First-principles data

| compound | space group | theory | remark | energy relative to the R-3 phase [meV/atom] |
|---|---|---|---|---|
| LiNbO3-type ZnTiO3 | R3c | PET-MAD-S 1.6 (machine-learned potential) | - | 24.02 |
| CdSnO3 | R-3c | optB86b-vdW | doubtful: it includes the strain energy of another functional's geometry | 26.35 |
| CaGeF6 | Fm-3m | DFT (LDA) | doubtful: it includes the strain energy of another functional's geometry | 8.74 |
| Sc2Se3 | C2/m | r2SCAN+rVV10 | doubtful: it includes the strain energy of another functional's geometry | -18.68 |
| CaSnO3 | Imma | DFT-HSE06 | doubtful: it includes the strain energy of another functional's geometry | 27.73 |